Relaxed structures from a DFT study of interstitial H in amorphous In-Nb oxide (In:Nb = 5:1)

They can include metastable forms and reference structures, such as a clean host or a free molecule. Learned potentials proposed many of the starting structures, and made any amorphous part.

A periodic cell (HIn50Nb10O100, charge +1), relaxed in r2SCAN:
161
Lattice="12.8532 0 0 0 12.8532 0 0 0 12.8532" pbc="T T T"
O 2.027 8.334 0.019
O 7.555 0.407 0.062
O 9.409 5.752 0.084
O 10.928 11.45 0.143
In 8.888 11.717 0.122
O 4.053 0.765 0.176
In 4.079 5.649 0.376
O 7.844 3.347 0.7
O 1.953 5.287 0.682
O 10.524 8.448 0.741
O 6.297 5.684 1.123
O 12.126 6.399 1.107
O 4.212 3.454 1.362
O 10.693 1.701 1.467
Nb 10.192 6.548 1.5
O 3.049 10.262 1.524
O 1.515 0.638 1.639
O 6.12 8.736 1.612
O 0.438 3.048 1.709
O 0.175 9.439 1.84
In 11.046 10.407 1.908
In 2.653 8.086 2.008
In 1.33 11.381 2.04
In 6.187 3.778 2.052
In 4.981 10.34 2.24
O 9.093 11.219 2.156
In 9.191 2.827 2.267
In 0.634 5.135 2.305
In 2.477 2.444 2.372
O 10.241 4.76 2.429
O 4.112 6.567 2.366
O 8.688 7.235 2.573
O 6.114 11.96 2.719
In 12.356 1.298 2.767
In 6.44 7.034 2.784
O 12.31 11.975 2.905
O 1.308 6.997 3.137
O 7.196 2.26 3.173
O 11.213 6.853 3.584
O 3.684 9.055 3.644
O 3.648 1.249 3.709
In 12.723 8.343 3.687
O 2.317 4.173 3.8
O 6.079 4.918 3.821
In 7.967 11.375 3.817
In 5.681 0.878 3.868
O 11.008 9.688 3.886
O 2.351 11.694 3.934
O 1.083 1.762 4.19
O 12.485 4.399 4.21
In 3.945 5.473 4.171
O 9.451 3.411 4.296
Nb 10.647 5.047 4.383
In 9.593 8.198 4.356
O 11.086 0.979 4.501
O 7.827 9.36 4.494
O 5.777 7.494 4.849
In 11.541 11.763 4.906
Nb 2.327 0.288 4.984
In 7.417 3.363 5.135
O 9.333 6.239 5.161
O 6.893 12.552 5.197
O 0.552 9.435 5.28
O 5.285 10.157 5.329
Nb 1.138 3.405 5.42
O 5.694 2.25 5.514
O 3.003 7.002 5.511
Nb 3.828 8.689 5.454
O 9.472 11.569 5.538
O 0.668 12.554 5.871
In 10.615 2.285 6.043
Nb 6.807 9.016 6.077
O 2.596 2.525 6.155
O 4.433 4.973 6.224
O 10.78 4.464 6.269
O 10.173 8.507 6.41
O 3.539 12.785 6.406
O 8.588 2.193 6.612
O 12.679 2.602 6.624
O 1.154 4.914 6.614
In 5.377 11.787 6.623
In 8.373 0.142 6.708
O 7.611 4.707 6.671
In 6.133 6.12 6.702
O 2.779 9.625 6.714
In 4.498 2.932 6.999
Nb 0.817 10.016 7.008
O 11.867 11.009 7.028
O 7.654 7.64 7.077
O 5.093 8.279 7.061
In 9.815 6.58 7.198
O 7.163 10.385 7.256
In 2.791 5.862 7.369
In 9.898 10.234 7.417
In 12.694 0.193 7.8
O 6.492 0.278 7.75
O 10.72 0.949 7.806
In 12.176 4.386 7.989
O 11.68 6.404 8.152
O 0.422 8.74 8.19
O 1.489 11.439 8.266
O 9.024 11.884 8.396
O 6.195 3.114 8.532
In 8.369 3.81 8.452
O 3.526 4.069 8.548
O 4.398 11.192 8.459
O 1.567 1.06 8.642
O 6.072 6.13 8.823
O 4.228 1.249 8.867
O 8.908 5.896 8.932
O 3.358 7.043 8.942
In 4.366 9.033 8.886
Nb 2.985 12.486 8.881
O 10.443 3.639 8.991
Nb 6.22 1.395 9.233
In 7.579 7.482 9.381
O 9.161 9.117 9.354
O 8.17 1.488 9.49
In 2.121 2.839 9.464
O 0.665 4.243 9.573
Nb 10.021 0.448 9.691
In 12.162 7.745 9.663
H 5.476 11.665 9.724
O 11.708 12.379 9.69
In 7.789 10.692 9.83
In 4.638 5.299 9.937
O 6.238 9.137 9.912
O 6.196 12.123 10.226
O 2.976 9.396 10.364
In 10.27 4.969 10.652
O 2.989 12.302 10.686
O 8.317 4.021 10.825
O 9.19 12.044 10.818
O 10.69 6.976 10.912
In 2.643 7.429 10.998
O 0.593 6.917 11.1
O 5.985 1.723 11.18
O 2.976 5.324 11.18
O 11.929 9.383 11.191
O 10.144 1.611 11.253
O 2.424 2.553 11.506
O 7.673 7.294 11.519
In 12.329 11.516 11.51
In 9.651 8.616 11.591
O 5.43 4.463 11.732
In 0.937 4.857 11.694
O 0.033 0.777 11.806
In 8.118 2.13 11.795
O 11.823 4.163 11.903
O 4.606 7.359 12.008
O 8.058 9.98 12.018
In 4.381 2.687 12.205
In 3.01 10.262 12.223
In 7.413 5.305 12.259
In 6.22 8.732 12.277
In 5.682 12.579 12.322
In 1.992 0.591 12.4
In 11.753 2.252 12.597
O 1.274 11.355 12.629
O 5.099 10.61 12.651
In 12.727 8.142 12.843

A periodic cell (HIn50Nb10O100, charge +1), relaxed in HSE06:
161
Lattice="12.8532 0 0 0 12.8532 0 0 0 12.8532" pbc="T T T"
O 7.542 0.366 0.002
In 12.725 8.146 0.019
O 2.021 8.332 0.041
O 4.059 0.744 0.12
O 9.378 5.781 0.143
In 8.869 11.682 0.107
O 10.907 11.461 0.151
In 4.068 5.634 0.376
O 7.84 3.317 0.702
O 1.945 5.28 0.666
O 10.489 8.445 0.75
O 6.294 5.666 1.123
O 12.11 6.417 1.117
O 4.22 3.429 1.348
O 10.722 1.768 1.47
Nb 10.18 6.575 1.531
O 3.039 10.264 1.54
O 1.53 0.653 1.625
O 6.1 8.722 1.605
O 0.487 3.075 1.774
O 0.141 9.476 1.835
In 11.028 10.441 1.922
In 2.675 8.09 2.02
In 1.321 11.406 2.029
In 6.18 3.773 2.053
In 4.981 10.34 2.215
O 9.071 11.235 2.151
In 9.207 2.877 2.26
In 0.636 5.158 2.3
In 2.485 2.456 2.396
O 4.101 6.558 2.358
O 10.252 4.791 2.45
O 8.678 7.234 2.612
O 6.095 11.942 2.749
In 12.378 1.34 2.767
In 6.434 7.025 2.779
O 12.305 12.011 2.901
O 1.29 7.032 3.105
O 7.186 2.271 3.176
O 11.2 6.872 3.584
O 3.654 1.247 3.712
In 12.705 8.361 3.669
O 3.707 9.057 3.653
O 2.338 4.193 3.826
O 6.058 4.928 3.801
In 7.955 11.369 3.815
In 5.68 0.879 3.875
O 10.995 9.703 3.879
O 2.303 11.724 3.93
O 1.105 1.789 4.202
O 12.492 4.45 4.227
In 3.963 5.476 4.174
O 9.449 3.442 4.285
Nb 10.662 5.055 4.397
In 9.596 8.208 4.374
O 11.114 1.021 4.499
O 7.841 9.378 4.532
O 5.795 7.506 4.854
In 11.553 11.819 4.902
Nb 2.312 0.3 4.981
In 7.44 3.334 5.134
O 9.396 6.26 5.21
O 6.89 12.545 5.191
O 0.493 9.364 5.33
Nb 1.166 3.433 5.428
O 5.288 10.149 5.354
O 5.71 2.247 5.522
O 3.04 7 5.5
Nb 3.847 8.685 5.451
O 9.49 11.608 5.528
O 0.66 12.605 5.868
In 10.653 2.282 6.065
Nb 6.803 9.02 6.09
O 2.608 2.556 6.161
O 4.454 4.981 6.235
O 10.787 4.444 6.26
O 10.149 8.539 6.429
O 3.541 12.782 6.368
O 8.627 2.171 6.597
O 12.707 2.658 6.614
O 1.188 4.934 6.618
In 5.365 11.788 6.622
In 8.358 0.14 6.693
O 7.592 4.681 6.655
In 6.151 6.118 6.704
O 2.749 9.597 6.665
In 4.514 2.945 6.992
Nb 0.81 9.987 7.013
O 11.886 11.023 7.01
O 7.634 7.641 7.077
O 5.086 8.291 7.065
In 9.836 6.629 7.229
O 7.168 10.373 7.261
In 2.826 5.871 7.361
In 9.914 10.274 7.384
O 6.5 0.257 7.741
In 12.717 0.151 7.832
O 10.775 0.957 7.849
In 12.182 4.408 7.977
O 11.688 6.419 8.168
O 0.399 8.77 8.23
O 1.505 11.439 8.223
In 8.381 3.831 8.427
O 4.384 11.179 8.446
O 9.038 11.885 8.375
O 6.229 3.08 8.515
O 1.583 1.056 8.641
O 3.542 4.052 8.555
O 4.26 1.206 8.845
O 6.055 6.123 8.822
O 8.889 5.904 8.909
O 3.351 7.043 8.945
In 4.37 9.024 8.898
Nb 2.993 12.486 8.868
O 10.437 3.679 8.973
Nb 6.239 1.378 9.214
In 2.111 2.844 9.45
In 7.561 7.47 9.383
O 9.142 9.091 9.378
O 8.171 1.444 9.489
O 0.647 4.224 9.575
Nb 10.019 0.403 9.684
In 12.162 7.744 9.696
H 5.483 11.656 9.687
O 11.699 12.345 9.717
In 7.794 10.661 9.825
In 4.625 5.299 9.943
O 6.23 9.121 9.917
O 6.201 12.097 10.198
O 3 9.374 10.391
In 10.272 4.954 10.647
O 2.965 12.296 10.648
O 8.332 4.019 10.845
O 9.198 12.002 10.795
O 10.671 6.952 10.904
In 2.639 7.422 11.015
O 5.984 1.718 11.146
O 0.592 6.919 11.117
O 10.117 1.58 11.228
O 2.963 5.326 11.171
O 11.935 9.361 11.23
O 2.444 2.531 11.474
O 7.647 7.272 11.516
In 12.318 11.495 11.536
In 9.617 8.565 11.606
O 5.416 4.456 11.727
In 0.924 4.864 11.687
O 0.026 0.759 11.826
In 8.102 2.115 11.781
O 11.821 4.137 11.894
O 4.591 7.343 12.027
O 8.047 9.951 12.02
In 4.385 2.672 12.19
In 2.995 10.243 12.242
In 7.411 5.291 12.269
In 6.202 8.714 12.276
In 5.671 12.558 12.271
In 1.99 0.596 12.389
In 11.705 2.22 12.543
O 5.084 10.6 12.647
O 1.283 11.361 12.623

A periodic cell (HIn50Nb10O100, charge -1), relaxed in r2SCAN:
161
Lattice="12.8532 0 0 0 12.8532 0 0 0 12.8532" pbc="T T T"
O 10.801 11.379 0.076
O 4.038 0.709 0.161
In 8.764 11.877 0.179
In 4.082 5.651 0.356
H 6.878 12.165 0.469
O 8.573 1.056 0.594
O 1.957 5.425 0.65
O 7.806 3.578 0.721
O 10.531 8.438 0.712
O 6.23 5.777 1.106
O 12.127 6.392 1.107
O 4.235 3.451 1.356
Nb 10.185 6.5 1.48
O 2.981 10.224 1.508
O 10.976 1.92 1.558
O 6.119 8.766 1.59
O 1.507 0.601 1.683
O 0.653 3.097 1.704
O 0.134 9.41 1.821
In 10.973 10.373 1.859
In 2.61 8.052 1.977
In 1.284 11.334 2.046
In 9.088 2.512 2.116
In 6.2 3.849 2.057
In 4.926 10.347 2.163
O 9.054 11.217 2.18
In 0.671 5.142 2.299
In 2.547 2.441 2.382
O 10.218 4.752 2.365
O 4.077 6.56 2.374
O 8.674 7.225 2.534
In 12.452 1.266 2.808
In 6.432 7.079 2.777
O 6.036 11.896 2.839
O 12.275 11.923 2.887
O 7.124 2.24 3.143
O 1.281 7.005 3.166
O 11.201 6.814 3.596
O 3.673 9.026 3.612
O 3.652 1.24 3.71
In 12.671 8.343 3.673
O 6.103 4.945 3.831
O 10.922 9.637 3.833
In 7.925 11.317 3.835
In 5.673 0.865 3.906
O 2.354 4.181 3.858
O 2.361 11.663 3.923
O 1.116 1.737 4.242
O 9.458 3.311 4.165
O 12.474 4.346 4.17
In 3.982 5.494 4.197
Nb 10.634 4.962 4.294
In 9.559 8.124 4.357
O 11.151 0.893 4.534
O 7.792 9.294 4.483
O 5.747 7.475 4.838
In 11.521 11.658 4.891
Nb 2.34 0.244 4.985
In 7.468 3.338 5.098
O 9.293 6.146 5.116
O 0.41 9.6 5.197
O 6.91 12.544 5.216
O 5.266 10.142 5.328
Nb 1.2 3.403 5.438
Nb 3.811 8.689 5.42
O 5.712 2.271 5.517
O 2.994 6.991 5.519
O 9.452 11.499 5.542
O 0.723 12.474 5.924
In 10.647 2.253 6.007
Nb 6.771 8.988 6.073
O 2.641 2.568 6.211
O 10.771 4.415 6.218
O 4.449 4.962 6.246
O 3.61 12.818 6.348
O 10.144 8.45 6.414
O 8.615 2.152 6.535
O 12.712 2.585 6.633
O 1.129 4.928 6.61
O 2.688 9.645 6.575
In 5.403 11.769 6.635
In 8.408 0.121 6.703
O 7.574 4.629 6.701
In 6.143 6.091 6.726
Nb 0.774 10.079 6.962
In 4.588 2.918 7.073
In 9.82 6.475 7.148
O 7.632 7.614 7.056
O 5.055 8.276 7.054
O 11.804 11.028 7.051
O 7.149 10.368 7.238
In 2.792 5.837 7.364
In 9.849 10.191 7.438
O 6.51 0.303 7.73
In 12.686 0.187 7.822
O 10.726 0.965 7.798
In 12.177 4.34 7.973
O 11.676 6.361 8.146
O 0.363 8.75 8.089
O 1.467 11.401 8.302
O 4.298 11.123 8.35
O 9.007 11.88 8.41
In 8.295 3.755 8.512
O 3.506 4.053 8.546
O 1.585 0.999 8.669
O 6.129 3.058 8.682
O 6.069 6.148 8.839
O 4.219 1.193 8.949
O 8.883 5.902 8.9
O 3.36 7.019 8.925
In 4.373 9.012 8.91
Nb 3.007 12.406 8.936
O 10.417 3.691 8.961
Nb 6.224 1.217 9.327
O 9.113 9.184 9.349
O 8.191 1.587 9.418
In 7.601 7.502 9.377
In 2.145 2.785 9.475
O 0.658 4.16 9.572
In 12.157 7.768 9.607
Nb 9.99 0.506 9.688
O 11.654 12.372 9.701
In 4.66 5.231 9.924
O 6.228 9.125 9.901
In 7.704 10.764 9.853
O 6.245 12.247 10.207
O 2.883 9.353 10.297
In 10.271 5.035 10.606
O 2.985 12.208 10.744
O 8.321 4.089 10.818
O 10.65 7.057 10.842
O 9.048 12.237 10.871
O 0.566 6.902 11.044
In 2.63 7.386 10.965
O 10.249 1.744 11.113
O 2.968 5.286 11.141
O 11.94 9.399 11.154
O 6.15 1.68 11.358
O 2.486 2.517 11.513
O 7.661 7.318 11.514
In 12.271 11.537 11.521
In 9.66 8.717 11.587
O 5.429 4.453 11.738
In 0.944 4.858 11.673
O 0.042 0.786 11.806
In 8.201 2.255 11.832
O 11.826 4.212 11.89
O 4.58 7.342 11.97
O 8.045 10.028 11.992
In 4.455 2.633 12.227
In 6.199 8.727 12.248
In 2.888 10.213 12.172
In 5.563 12.43 12.182
In 7.406 5.355 12.282
In 1.983 0.581 12.435
In 11.765 2.285 12.553
O 4.939 10.462 12.563
O 1.203 11.351 12.644
In 12.686 8.122 12.807
O 1.978 8.312 12.835
O 9.448 5.79 12.851

A periodic cell (HIn50Nb10O100, charge -1), relaxed in HSE06:
161
Lattice="12.8532 0 0 0 12.8532 0 0 0 12.8532" pbc="T T T"
O 9.419 5.823 0.043
O 1.975 8.309 0.005
O 4.044 0.686 0.101
O 10.804 11.389 0.099
In 8.773 11.878 0.172
In 4.062 5.637 0.356
H 6.884 12.195 0.467
O 8.616 1.063 0.557
O 1.942 5.372 0.63
O 7.792 3.562 0.718
O 10.513 8.444 0.729
O 6.218 5.763 1.106
O 12.114 6.411 1.108
O 4.244 3.417 1.347
Nb 10.175 6.519 1.506
O 2.977 10.23 1.521
O 10.989 1.967 1.551
O 6.093 8.746 1.585
O 1.521 0.616 1.67
O 0.676 3.106 1.794
O 0.112 9.442 1.823
In 10.961 10.394 1.879
In 2.624 8.066 1.995
In 1.274 11.358 2.033
In 9.087 2.515 2.098
In 6.193 3.843 2.057
In 4.925 10.338 2.155
O 9.042 11.237 2.18
In 0.658 5.157 2.288
In 2.562 2.451 2.412
O 10.247 4.79 2.374
O 4.054 6.552 2.359
O 8.668 7.224 2.565
In 12.473 1.311 2.802
In 6.434 7.067 2.771
O 6.024 11.88 2.838
O 12.275 11.955 2.892
O 7.118 2.232 3.132
O 1.265 7.024 3.128
O 11.186 6.838 3.597
O 3.676 9.03 3.628
O 3.655 1.225 3.714
In 12.659 8.348 3.656
O 6.081 4.956 3.805
O 10.924 9.654 3.841
In 7.908 11.307 3.829
In 5.669 0.86 3.902
O 2.384 4.191 3.894
O 2.32 11.677 3.916
O 9.443 3.351 4.128
O 12.474 4.401 4.183
In 3.999 5.51 4.197
O 1.137 1.75 4.268
Nb 10.642 4.968 4.301
In 9.567 8.135 4.376
O 11.175 0.937 4.524
O 7.801 9.303 4.505
O 5.759 7.484 4.834
In 11.51 11.716 4.887
Nb 2.319 0.237 4.98
In 7.502 3.295 5.096
O 9.344 6.162 5.155
O 0.401 9.493 5.249
O 6.885 12.526 5.204
O 5.26 10.132 5.337
Nb 3.811 8.692 5.428
O 5.73 2.269 5.51
Nb 1.24 3.427 5.452
O 3.023 6.993 5.512
O 9.453 11.529 5.525
O 0.71 12.485 5.92
In 10.691 2.242 6.035
Nb 6.759 8.986 6.071
O 2.663 2.607 6.231
O 10.771 4.388 6.203
O 4.476 4.982 6.253
O 3.599 12.805 6.312
O 10.12 8.469 6.433
O 8.659 2.103 6.493
O 12.743 2.641 6.626
O 1.167 4.948 6.614
O 2.668 9.624 6.559
In 5.378 11.758 6.632
In 8.371 0.101 6.684
O 7.556 4.58 6.697
In 6.175 6.08 6.73
Nb 0.756 10.052 6.963
O 11.806 11.022 7.024
In 4.624 2.956 7.055
O 7.608 7.618 7.053
O 5.046 8.293 7.053
In 9.845 6.503 7.168
O 7.156 10.36 7.209
In 2.828 5.848 7.359
In 9.845 10.21 7.426
O 6.502 0.269 7.729
O 10.797 0.979 7.837
In 12.714 0.137 7.858
In 12.185 4.353 7.962
O 0.334 8.784 8.134
O 11.688 6.368 8.155
O 4.281 11.115 8.346
O 1.47 11.401 8.274
O 9.018 11.89 8.39
In 8.3 3.763 8.515
O 3.537 4.048 8.556
O 1.604 0.998 8.671
O 6.155 3.008 8.652
O 6.061 6.138 8.84
O 10.41 3.735 8.945
O 8.861 5.912 8.875
O 3.355 7.024 8.93
In 4.375 9.012 8.918
Nb 3.004 12.4 8.934
O 4.247 1.141 8.962
Nb 6.228 1.194 9.312
O 8.198 1.566 9.401
In 7.589 7.501 9.377
O 9.098 9.186 9.351
In 2.151 2.795 9.457
O 0.651 4.144 9.567
In 12.15 7.764 9.635
Nb 9.989 0.479 9.671
O 11.646 12.343 9.723
In 4.641 5.265 9.941
O 6.225 9.119 9.902
In 7.72 10.749 9.87
O 6.277 12.235 10.21
O 2.909 9.338 10.326
In 10.266 5.03 10.604
O 2.95 12.187 10.716
O 8.329 4.096 10.83
O 10.617 7.047 10.822
O 9.074 12.212 10.858
In 2.619 7.389 10.98
O 10.23 1.736 11.067
O 2.944 5.3 11.13
O 0.557 6.911 11.061
O 11.928 9.38 11.192
O 6.154 1.681 11.327
O 2.507 2.494 11.479
O 7.633 7.305 11.509
In 12.261 11.525 11.542
In 9.645 8.69 11.61
O 5.407 4.449 11.735
In 0.924 4.866 11.655
O 0.03 0.775 11.833
In 8.186 2.25 11.81
O 11.818 4.188 11.873
O 4.569 7.321 11.972
O 8.049 10.014 11.999
In 4.459 2.617 12.211
In 6.183 8.711 12.247
In 2.882 10.206 12.189
In 5.575 12.41 12.166
In 7.398 5.349 12.294
In 1.979 0.588 12.424
In 11.707 2.257 12.511
O 4.935 10.454 12.563
O 1.209 11.354 12.639
In 12.685 8.135 12.839

A periodic cell (HIn50Nb10O100, charge +1), relaxed in r2SCAN:
161
Lattice="12.8532 0 0 0 12.8532 0 0 0 12.8532" pbc="T T T"
In 8.918 11.756 0.04
O 9.48 5.801 0.051
O 10.946 11.475 0.092
O 7.633 0.49 0.19
O 3.979 0.849 0.334
In 4.155 5.673 0.318
In 5.714 12.657 0.428
O 2.017 5.362 0.583
O 7.884 3.41 0.69
O 10.548 8.482 0.69
O 6.365 5.785 1.122
O 12.15 6.431 1.083
O 10.768 1.761 1.415
O 4.266 3.515 1.37
O 3.234 10.353 1.44
Nb 10.226 6.589 1.487
O 1.484 0.631 1.646
O 0.553 3.086 1.696
O 6.023 8.94 1.74
O 0.199 9.45 1.805
In 11.065 10.415 1.849
In 2.7 8.013 1.868
In 6.244 3.869 2.044
In 1.379 11.341 2.008
O 9.09 11.253 2.087
In 9.235 2.844 2.225
In 0.684 5.146 2.236
In 2.527 2.452 2.337
O 10.26 4.796 2.401
O 4.16 6.549 2.369
O 8.703 7.282 2.544
O 5.904 12.115 2.477
In 12.409 1.287 2.707
In 6.45 7.126 2.763
In 4.825 10.333 2.822
O 12.341 11.953 2.868
O 7.222 2.3 3.127
O 1.328 6.985 3.06
O 11.234 6.877 3.574
In 12.759 8.352 3.623
O 3.662 1.281 3.671
O 3.364 8.981 3.654
O 2.356 4.166 3.813
O 6.146 4.957 3.837
O 10.96 9.701 3.824
In 8.111 11.374 3.812
In 5.693 0.984 3.862
O 2.488 11.669 3.855
O 1.095 1.734 4.196
O 12.515 4.404 4.173
In 3.987 5.469 4.186
O 9.492 3.417 4.252
O 11.117 0.961 4.445
Nb 10.704 5.051 4.35
In 9.607 8.189 4.366
O 7.803 9.355 4.417
O 5.72 7.506 4.808
In 11.544 11.74 4.848
Nb 2.346 0.268 4.919
O 5.181 10.186 5.032
O 6.864 12.514 5.032
In 7.465 3.436 5.1
O 9.353 6.229 5.153
O 0.432 9.533 5.208
Nb 1.205 3.395 5.406
O 5.729 2.334 5.474
O 2.95 6.956 5.531
Nb 3.678 8.655 5.469
O 9.451 11.595 5.506
O 0.729 12.453 5.85
In 10.619 2.274 5.981
Nb 6.746 8.973 5.968
O 2.65 2.547 6.15
O 10.809 4.443 6.225
O 4.441 4.962 6.243
O 3.593 -0.001 6.289
O 10.106 8.497 6.438
O 8.585 2.186 6.526
In 5.344 11.749 6.536
O 12.698 2.538 6.615
O 1.139 4.882 6.613
O 2.656 9.687 6.609
In 8.286 0.161 6.652
O 7.615 4.695 6.725
In 6.123 6.086 6.725
Nb 0.712 10.108 6.947
O 7.579 7.657 7.021
O 5.024 8.452 6.966
O 11.777 11.102 6.988
In 4.592 2.861 7.065
O 7.025 10.427 7.077
In 9.771 6.518 7.204
In 2.78 5.816 7.436
In 9.865 10.241 7.426
O 6.391 0.391 7.606
In 12.673 0.263 7.734
O 10.68 0.97 7.775
In 12.179 4.328 7.954
O 0.235 8.816 8.078
O 11.626 6.33 8.189
O 4.284 11.17 8.315
O 1.425 11.413 8.299
O 8.936 11.897 8.336
In 8.27 3.687 8.51
O 3.474 4.021 8.503
O 1.569 1.01 8.598
O 6.083 3.159 8.736
O 5.834 6.316 8.814
O 3.084 7.293 8.775
O 4.177 1.215 8.911
O 10.402 3.65 8.945
O 8.796 5.908 8.934
In 4.351 9.055 8.86
Nb 2.956 12.405 8.922
O 9.084 9.159 9.341
Nb 6.134 1.069 9.383
O 8.113 1.518 9.422
In 2.129 2.757 9.443
In 7.505 7.504 9.392
O 0.701 4.196 9.53
Nb 9.963 0.463 9.624
In 12.215 7.729 9.615
O 11.66 12.412 9.648
In 4.923 4.81 9.838
In 7.697 10.729 9.818
O 6.204 9.161 9.893
O 6.278 12.235 10.183
O 3.009 9.43 10.371
In 10.291 5.012 10.566
O 2.92 12.286 10.732
O 8.342 4.053 10.828
O 9.165 12.038 10.766
O 10.708 7.017 10.864
In 2.748 7.41 10.917
O 3.174 5.338 11.046
O 0.666 6.909 11.033
O 11.945 9.399 11.135
O 10.08 1.613 11.209
O 5.988 1.79 11.252
H 5.412 11.167 11.322
In 12.336 11.533 11.443
O 2.452 2.57 11.506
O 7.651 7.333 11.535
In 9.661 8.656 11.534
In 1.043 4.852 11.597
O 0.035 0.805 11.736
In 8.057 2.166 11.768
O 11.876 4.2 11.826
O 5.529 4.473 11.817
O 8.042 9.991 12.04
In 4.402 2.687 12.242
O 4.538 7.568 12.244
In 2.986 10.281 12.201
O 5.19 10.839 12.229
In 7.502 5.341 12.286
In 1.961 0.607 12.41
In 6.258 8.76 12.408
In 11.709 2.28 12.467
O 1.247 11.367 12.637
In 12.735 8.142 12.769
O 1.995 8.386 12.809

A periodic cell (HIn50Nb10O100, charge +1), relaxed in HSE06:
161
Lattice="12.8532 0 0 0 12.8532 0 0 0 12.8532" pbc="T T T"
In 8.889 11.733 0.034
O 7.592 0.453 0.14
O 9.446 5.832 0.103
O 10.912 11.472 0.098
O 3.988 0.823 0.269
In 4.139 5.651 0.314
In 5.692 12.621 0.446
O 2.004 5.338 0.566
O 7.881 3.388 0.689
O 10.514 8.481 0.705
O 6.363 5.762 1.124
O 12.133 6.451 1.085
O 10.792 1.819 1.417
O 4.274 3.481 1.355
O 3.226 10.363 1.446
Nb 10.213 6.615 1.514
O 1.491 0.649 1.631
O 6.019 8.911 1.736
O 0.586 3.109 1.763
O 0.165 9.479 1.805
In 2.715 8.005 1.882
In 11.044 10.44 1.863
In 6.235 3.858 2.046
In 1.364 11.364 1.991
O 9.066 11.268 2.088
In 9.255 2.897 2.214
In 0.672 5.168 2.225
In 2.532 2.468 2.368
O 10.281 4.826 2.415
O 4.146 6.528 2.359
O 5.85 12.112 2.474
O 8.697 7.272 2.583
In 12.428 1.32 2.708
In 6.452 7.102 2.76
In 4.836 10.31 2.808
O 12.332 11.98 2.862
O 1.306 7.01 3.031
O 7.213 2.305 3.124
O 11.224 6.899 3.573
In 12.745 8.368 3.612
O 3.379 8.98 3.65
O 3.663 1.268 3.667
O 6.132 4.961 3.821
O 10.944 9.722 3.825
In 8.158 11.363 3.845
O 2.418 11.685 3.847
In 5.691 0.977 3.865
O 2.387 4.175 3.851
O 1.116 1.752 4.213
O 9.496 3.448 4.234
O 12.524 4.456 4.186
In 4.008 5.473 4.193
O 11.15 0.989 4.446
Nb 10.722 5.057 4.362
In 9.617 8.194 4.391
O 7.823 9.363 4.443
O 5.735 7.522 4.797
Nb 2.33 0.267 4.908
In 11.567 11.781 4.852
O 5.176 10.181 5.023
O 6.872 12.503 5.009
In 7.491 3.393 5.094
O 9.419 6.246 5.203
O 0.378 9.469 5.258
Nb 1.239 3.414 5.424
O 5.741 2.331 5.47
O 2.986 6.965 5.519
Nb 3.685 8.664 5.463
O 9.478 11.628 5.513
O 0.716 12.469 5.85
In 10.66 2.265 5.997
Nb 6.73 8.973 5.958
O 2.665 2.572 6.168
O 10.826 4.419 6.21
O 3.598 12.836 6.232
O 4.47 4.983 6.254
O 8.631 2.146 6.486
O 10.083 8.525 6.463
In 5.334 11.741 6.533
In 8.262 0.153 6.642
O 12.729 2.587 6.608
O 1.181 4.899 6.618
O 2.624 9.668 6.567
O 7.609 4.645 6.712
In 6.164 6.065 6.735
O 7.551 7.665 7.007
O 5.009 8.483 6.955
Nb 0.699 10.088 6.957
O 7.015 10.427 7.046
O 11.786 11.102 6.991
In 4.617 2.889 7.054
In 9.807 6.559 7.234
In 2.817 5.833 7.428
In 9.874 10.265 7.429
O 6.385 0.383 7.586
In 12.694 0.218 7.774
O 10.741 0.988 7.825
In 12.188 4.346 7.943
O 0.227 8.847 8.125
O 11.655 6.347 8.188
O 4.255 11.161 8.299
O 1.431 11.42 8.271
O 8.944 11.906 8.324
In 8.274 3.7 8.51
O 3.484 4.019 8.504
O 1.577 1.008 8.611
O 6.087 3.149 8.716
O 5.849 6.29 8.813
O 3.105 7.293 8.781
O 4.196 1.174 8.901
O 10.395 3.701 8.928
O 8.778 5.926 8.905
In 4.35 9.06 8.862
Nb 2.959 12.409 8.921
Nb 6.144 1.06 9.363
O 8.12 1.511 9.392
In 2.124 2.768 9.425
In 7.496 7.506 9.392
O 9.072 9.164 9.356
O 0.683 4.179 9.536
Nb 9.953 0.438 9.619
In 12.219 7.726 9.643
O 11.634 12.381 9.682
In 4.918 4.807 9.839
In 7.695 10.718 9.829
O 6.203 9.158 9.874
O 6.286 12.239 10.148
O 3.04 9.407 10.404
In 10.291 5.002 10.569
O 2.898 12.268 10.706
O 8.353 4.059 10.842
O 10.682 7.003 10.843
O 9.148 12.032 10.758
In 2.755 7.401 10.925
O 3.164 5.338 11.037
O 0.671 6.916 11.045
O 10.05 1.602 11.185
O 5.998 1.818 11.198
O 11.943 9.378 11.177
H 5.397 11.139 11.325
O 2.475 2.544 11.471
O 7.628 7.317 11.529
In 9.646 8.626 11.549
In 12.315 11.52 11.473
In 1.03 4.862 11.584
O 0.02 0.79 11.762
In 8.039 2.158 11.759
O 11.87 4.179 11.818
O 5.514 4.467 11.811
O 8.034 9.966 12.043
In 4.409 2.665 12.225
In 2.97 10.264 12.219
O 5.186 10.819 12.229
In 7.495 5.333 12.292
O 4.536 7.542 12.254
In 1.956 0.613 12.399
In 11.669 2.257 12.427
In 6.248 8.734 12.414
O 1.246 11.371 12.63
In 12.74 8.149 12.8
O 1.994 8.377 12.837
